Computed values

## Si–O bond cleavage in SiH(OSiH3)2–OSiH3 (HSQ cluster model) by HF2⁻ in aqueous solution, 3 additional explicit water molecules, 1 M etchant, associative mechanism
PBE0-D3(BJ)/SMD//B3LYP-D4 results
remark: this method missed its lab check
activation free energy at 25 °C (largest rise from the reactants or any earlier minimum): 56.8 kJ/mol
log10 of the per-bond transition state theory rate in s⁻¹ at 25 °C in 1 M etchant: 2.8

## Ge–H bond of the Ge cluster GeH2(GeH3)–H oxidized by aqueous H2O2 in the presence of NH3, extra explicit H2O: 3, etchant: 1 M and preassociated, oxidation: single-step
PBE0-D3(BJ)/SMD//B3LYP-D4 results
remark: this method missed its lab check; B3LYP-D4 and ωB97M-V disagree, so the saddle may be misplaced; ωB97M-V's barriers for Ge and SiGe are far above those from measured etch rates
activation free energy at 25 °C (largest rise from the reactants or any earlier minimum): 131.4 kJ/mol
decadic logarithm of the Eyring–Polanyi rate per bond in s⁻¹ at 25 °C with the pre-formed etchant complex at 1 mol dm⁻³: -10.2

## Si-H bond of SiH(SiH3)2-H, a model cluster for silicon, oxidized by aqueous H2O2 in the presence of HF, extra explicit H2O: 3, etchant: 1 M and preassociated, oxidation: single-step
DLPNO-CCSD(T)/CBS//B3LYP-D4 plus ωB97M-V/SMD solvation results
remark: this method missed its lab check
activation free energy at 25 °C (largest rise from the reactants or any earlier minimum): 145.8 kJ/mol
decadic logarithm of the Eyring–Polanyi rate per bond in s⁻¹ at 25 °C with the pre-formed etchant complex at 1 mol dm⁻³: -12.7

## the aqueous cleavage of the Si-O bond of Si(OSiH3)F2-OSiH3 (a cluster model of SiO2) by HF2⁻, 2 further explicit waters, etchant at 1 mol/L, associative path
LC-ωPBE-D3(BJ)/SMD//B3LYP-D4 results
remark: this method missed its lab check
activation free energy at 25 °C (largest rise from the reactants or any earlier minimum): 36.8 kJ/mol
log10 of the per-bond transition state theory rate in s⁻¹ at 25 °C in 1 M etchant: 6.3

## Al-Sb bond breaking by HCl(aq) in AlSb modeled as an AlCl2(H2O)-SbH2 cluster, 3 more waters included explicitly, 1 mol dm⁻³ etchant with its components already associated, proceeds directly with no adduct
PBE0-D3(BJ)/SMD//B3LYP-D4 results
remark: this method missed its lab check; the metal has fewer neighbors than in many solids, so may react far more easily than its film; the metal may hold too few waters; ωB97M-V's barriers on metals are below measured ones
activation free energy at 25 °C (largest rise from the reactants or any earlier minimum): 58.4 kJ/mol
decadic logarithm of the Eyring–Polanyi rate per bond in s⁻¹ at 25 °C with the pre-formed etchant complex at 1 mol dm⁻³: 2.6

## joint attack of aqueous HF and H3O⁺ on cluster-modeled low-k organosilicate (Si(OH)2F-CH3) with Si-C bond rupture, associative mechanism, 3 additional explicit waters, preformed etchant complex at 1 mol/L
ωB97M-V/C-PCM//B3LYP-D4 results
remark: this method missed its lab check
activation free energy at 25 °C (largest rise from the reactants or any earlier minimum): 156.8 kJ/mol
decadic logarithm of the Eyring–Polanyi rate per bond in s⁻¹ at 25 °C with the pre-formed etchant complex at 1 mol dm⁻³: -14.7

## scission of the Si-N bond of Si(OH)3-NHSiH3 (a Si3N4 model cluster) by OH⁻ in aqueous solution, 4 additional explicit water molecules, 1 M etchant, associative mechanism
PBE0-D3(BJ)/SMD//B3LYP-D4 results
remark: this method missed its lab check; ωB97M-V's Si-N barriers are far below those from measured etch rates
activation free energy at 25 °C (largest rise from the reactants or any earlier minimum): 64.4 kJ/mol
log10 of the per-bond transition state theory rate in s⁻¹ at 25 °C in 1 M etchant: 1.5

## In-P bond oxidation in an aqueous medium with H2O2 as the oxidizing agent (InP represented by an In(OH)2(H2O)-PH2 cluster), reactants plus 6 explicit H2O, etchant conc. 1 M, multistep oxidative route
ωB97M-V/SMD//B3LYP-D4 results
remark: this method missed its lab check; probably too high, as this functional overestimates saddles with a long O-O bond; the metal has fewer neighbors than in many solids, so may react far more easily than its film; the metal may hold too few waters; ωB97M-V's barriers on metals are below measured ones
activation free energy at 25 °C (largest rise from the reactants or any earlier minimum): 123.3 kJ/mol
log10 of the per-bond transition state theory rate in s⁻¹ at 25 °C in 1 M etchant: -8.8

## Si-O bond breaking by H2O in the water-solvated Si(OH)2F-OSi(OH)3 cluster model of SiO2, competing associative path, not the lowest found, 2 extra explicit waters, pure water
ωB97M-V/C-PCM//B3LYP-D4 results
remark: this method missed its lab check
activation free energy at 25 °C (largest rise from the reactants or any earlier minimum): 65.9 kJ/mol

## cleavage of the Ge–O bond by aqueous HF2⁻ in the Ge(OH)3-OGe(OH)3 cluster model of GeO2, 2 additional explicit water molecules, 1 M etchant, associative mechanism
ωB97M-V/SMD//B3LYP-D4 results
remark: this method missed its lab check
activation free energy at 25 °C (largest rise from the reactants or any earlier minimum): 13.4 kJ/mol
log10 of the per-bond transition state theory rate in s⁻¹ at 25 °C in 1 M etchant: 10.5

## Ti–O bond cleavage in the titanium silicate cluster model Ti(OSiH3)2(OH)–OSiH3 by aqueous H2O2 with the reagent's O–O bond left intact, microsolvated by 3 extra waters, 1 mol/L etchant, metal binds the entering ligand first
LC-ωPBE-D3(BJ)/SMD//B3LYP-D4 results
remark: this method missed its lab check; the metal has fewer neighbors than in many solids, so may react far more easily than its film; the metal may hold too few waters; ωB97M-V's barriers on metals are below measured ones; forms with a further bridge, which can be much lower, were left out
activation free energy at 25 °C (largest rise from the reactants or any earlier minimum): 46.7 kJ/mol
log10 of the per-bond transition state theory rate in s⁻¹ at 25 °C in 1 M etchant: 4.6

## attack of HF(aq) that breaks the Si–N bond of SiF3-NHSiH3 (a cluster representing silicon nitride), 4 additional explicit water molecules, 1 M etchant, associative mechanism
DLPNO-CCSD(T)/CBS//B3LYP-D4 plus ωB97M-V/SMD solvation results
remark: this method missed its lab check; ωB97M-V's Si-N barriers are far below those from measured etch rates
activation free energy at 25 °C (largest rise from the reactants or any earlier minimum): 46.9 kJ/mol
log10 of the per-bond transition state theory rate in s⁻¹ at 25 °C in 1 M etchant: 4.6

## acid hydrolysis of the Ge–O bond in Ge(OH)3-OSiH3 (a cluster model of SiGe oxide) with aqueous H3O⁺, cluster-continuum, 1 added explicit waters, etchant at 1 M, addition–elimination via an adduct
PBE0-D3(BJ)/SMD//B3LYP-D4 results
remark: this method missed its lab check; with so few waters the barrier may be far off
activation free energy at 25 °C (largest rise from the reactants or any earlier minimum): 62.6 kJ/mol
log10 of the per-bond transition state theory rate in s⁻¹ at 25 °C in 1 M etchant: 1.8

## aqueous Si–N hydrolysis of the SiF3-NHSiH3 cluster model of SiN_x with water as the attacking species, in neat water with 2 additional explicit waters, associative route
DLPNO-CCSD(T)/CBS//B3LYP-D4 plus ωB97M-V/SMD solvation results
remark: this method missed its lab check; ωB97M-V's Si-N barriers are far below those from measured etch rates
activation free energy at 25 °C (largest rise from the reactants or any earlier minimum): 53.7 kJ/mol
log₁₀(k_TST/s⁻¹) per bond (pure H₂O, 25 °C): 3.4

## aqueous cleavage of the Si-Ge bond of SiH-Ge at a corner of a ten-atom cage cut from silicon and capped with H, as on a (111) face, with Si elsewhere (a cluster model of SiGe) by water, direct mechanism in pure water, no adduct, 3 extra explicit H2O, alternative to the lowest-energy path found
PBE0-D3(BJ)/SMD//B3LYP-D4 results
remark: this method missed its lab check; rough, as a constrained structure stands in for a saddle; ωB97M-V's barriers for Ge and SiGe are far above those from measured etch rates
activation free energy at 25 °C (largest rise from the reactants or any earlier minimum): 134.9 kJ/mol

## the aqueous oxidation of the Si-Si bond of SiH3-SiH3 (a cluster model of silicon) by H2O2, 4 further explicit waters, etchant at 1 mol/L, multistep oxidation
LC-ωPBE-D3(BJ)/SMD//B3LYP-D4 results
remark: this method missed its lab check
activation free energy at 25 °C (largest rise from the reactants or any earlier minimum): 145.2 kJ/mol
log10 of the per-bond transition state theory rate in s⁻¹ at 25 °C in 1 M etchant: -12.6